Simulation summary

Formula	Case	Theory	Remark	Result
clean, distorted cubic TaN(100) surface	Cl atom (in Cl2Ge; bonded to Ge, and to Ta of the surface; one of 2 alike) of reacted GeCl4 (split into Cl2Ge (on Ta) and 2 × Cl (on Ta)), at a coverage of 0.65/nm²	PBEsol ΔSCF on r2SCAN+rVV10 geometries	its lab check passed, but had no case like this; the thin slab distorts; the surface is metastable, as it has a lower form; the slab is probably too thin, so it may be 0.4 eV off; other products may be lower	core-level Cl 2p3/2 binding energy (from the Fermi level, calibrated to one measured line) 198.91 eV
bare monoclinic HfO2(-111)	Cl atom (bonded to Ta; Cl-Ta 2.31 Å; one of 2 alike) of intact adsorbed TaCl5, coverage 0.76 per nm²	HSE06 ΔSCF on r2SCAN+rVV10 geometries	its lab check passed, but had no case like this	core-level Cl 2p3/2 binding energy (from the vacuum level of the adsorbate-free surface, calibrated to one measured line) 204.26 eV
clean AlN(101̄0)	Cl atom (bonded to Si, and to Al of the surface) of intact adsorbed SiHCl3, at a coverage of 1.08/nm²	PBEsol ΔSCF on r2SCAN+rVV10 geometries	its lab check passed, but had no case like this; partly dissociated, with a bond stretched by over 18%; at best metastable, as a reacted form is lower	core-level Cl 2p3/2 binding energy (from the vacuum level of the adsorbate-free surface, calibrated to one measured line) 204.27 eV
hydroxyl-terminated α-Al₂O₃(0001) at a bridging OH coverage of 15.3 nm⁻²	Cl atom (in Cl2Ti; bonded to Ti; accepting an H bond from O; one of 2 alike) of the adsorbed product of the step O-H* + O-TiCl3* → (O)2TiCl2* + HCl (earlier: TiCl4 binds at O-H and loses Cl as HCl), at a coverage of 0.73/nm²	HSE06 ΔSCF on r2SCAN+rVV10 geometries	its lab check passed, but had no case like this; the product may have lower forms	core-level Cl 2p3/2 binding energy (from the vacuum level of the adsorbate-free surface, calibrated to one measured line) 202.35 eV
bare Cu(100)	Cl atom (bonded to 4 Cu of the surface; one of 2 alike) of reacted Cl2 (split into 2 × Cl (on Cu)), coverage 0.99 per nm²	RPBE ΔSCF on r2SCAN+rVV10 geometries	other products may be lower	core-level Cl 2p3/2 binding energy (from the Fermi level, calibrated to one measured line) 198.75 eV
clean wurtzite ZnO(101̄0)	Cl atom (bonded to 2 Zn of the surface) of reacted BCl3 (split into BCl2 (on O and Zn) and Cl (on Zn)), at a coverage of 0.75/nm²	HSE06 ΔSCF on r2SCAN+rVV10 geometries	its lab check passed, but had no case like this; other products may be lower	core-level Cl 2p3/2 binding energy (from the vacuum level of the adsorbate-free surface, calibrated to one measured line) 203.74 eV
adsorbate-free Al (111) facet	Cl atom (bonded to W, and to Al of the surface; one of 4 alike) of intact adsorbed WCl5, at a coverage of 0.91/nm²	RPBE ΔSCF on r2SCAN+rVV10 geometries	its lab check passed, but had no case like this; may be in another magnetic state	core-level Cl 2p3/2 binding energy (from the Fermi level, calibrated to one measured line) 198.49 eV
bare β-Ga₂O₃ (010) surface	Cl atom (in BCl2; bonded to B) of reacted BCl3 (split into BCl2 (on Ga and O) and Cl (on Ga)), at a coverage of 0.73/nm²	HSE06 ΔSCF on r2SCAN+rVV10 geometries	its lab check passed, but had no case like this; the surface is metastable, as it has a lower form; other products may be lower	core-level Cl 2p3/2 binding energy (from the vacuum level of the adsorbate-free surface, calibrated to one measured line) 205.29 eV
Mo(110)-(2×1) with 0.5 ML of O in threefold hollow sites	Cl atom (bonded to 3 Mo of the surface) of reacted ClF3 (split into Cl (on Mo) and 3 × F (on Mo)), at a coverage of 0.89/nm²	RPBE ΔSCF on r2SCAN+rVV10 geometries	its lab check passed, but had no case like this; other products may be lower	core-level Cl 2p3/2 binding energy (from the Fermi level, calibrated to one measured line) 198.77 eV
Si0.5Ge0.5(100), with OH on each dimer's Si and H on its Ge, on alternate sides of the row	Cl atom (in Cl5Si2; bonded to Si; one of 5 alike) of the adsorbed product of the step O-H* + Si2Cl6 → O-Si(SiCl3)Cl2* + HCl (SiCl3 = trichlorosilyl), coverage 0.82 per nm²	r2SCAN ΔSCF on r2SCAN+rVV10 geometries	its lab check passed, but had no case like this; one random arrangement of the alloy; the product may have lower forms	core-level Cl 2p3/2 binding energy (from the vacuum level of the adsorbate-free surface, calibrated to one measured line) 204.88 eV
hydroxylated monoclinic ZrO₂ (1̄11) facet with 4.5 μ-OH groups per nm²	Cl atom (bonded to Al, and to Zr of the surface; accepting an H bond from O) of intact adsorbed AlCl3, at a coverage of 0.75/nm²	PBEsol ΔSCF on r2SCAN+rVV10 geometries	its lab check passed, but had no case like this; a bond of the surface opens	core-level Cl 2p3/2 binding energy (from the vacuum level of the adsorbate-free surface, calibrated to one measured line) 203.88 eV
Si(100)-(2×1), with one F on each dimer atom	Cl atom (bonded to Al; Cl-Al 2.12 Å; one of 2 alike) of intact adsorbed AlCl3, coverage 0.85 per nm²	r2SCAN ΔSCF on r2SCAN+rVV10 geometries	its lab check passed, but had no case like this; at best metastable, as a reacted form is lower	core-level Cl 2p3/2 binding energy (from the vacuum level of the adsorbate-free surface, calibrated to one measured line) 204.95 eV
adsorbate-free Ir (111) facet	Cl atom (bonded to W; Cl-W 2.35 Å) of intact adsorbed WCl6, at a coverage of 0.98/nm²	r2SCAN ΔSCF on r2SCAN+rVV10 geometries	its lab check passed, but had no case like this; at best metastable, as a reacted form is lower; a charge-transfer final state, so the main line may lie higher	core-level Cl 2p3/2 binding energy (from the Fermi level, calibrated to one measured line) 197.36 eV
clean CoSi₂(111) surface with Si–Co–Si trilayer termination	Cl atom (bonded to Si of the surface) of reacted WOCl4 (split into Cl2OW (on Co and Si), Cl (on Si) and Cl (on Co and Si)), at a coverage of 0.91/nm²	PBEsol ΔSCF on r2SCAN+rVV10 geometries	its lab check passed, but had no case like this; other products may be lower	core-level Cl 2p3/2 binding energy (from the Fermi level, calibrated to one measured line) 199.07 eV
adsorbate-free W (110) facet	Cl atom (bonded to Al, and to W of the surface) of intact adsorbed AlMe2Cl, at a coverage of 0.88/nm²	r2SCAN ΔSCF on r2SCAN+rVV10 geometries	its lab check passed, but had no case like this; at best metastable, as a reacted form is lower	core-level Cl 2p3/2 binding energy (from the Fermi level, calibrated to one measured line) 198.94 eV
(101)-oriented α-cristobalite SiO₂ with a single-silanol surface concentration of 4.9 × 10¹⁴ cm⁻²	Cl atom (in Cl3HW; bonded to W; Cl-W 2.27 Å) of the adsorbed product of the step O-WCl4* + AlHMe2 → O-WHCl3* + AlMe2Cl (earlier: WCl5 binds at O-H and loses Cl as HCl), at a coverage of 0.61/nm²	HSE06 ΔSCF on r2SCAN+rVV10 geometries	its lab check passed, but had no case like this; the product may have lower forms; less sure, as electrons probably drifted into a level that the hole pulls down	core-level Cl 2p3/2 binding energy (from the vacuum level of the adsorbate-free surface, calibrated to one measured line) 204.78 eV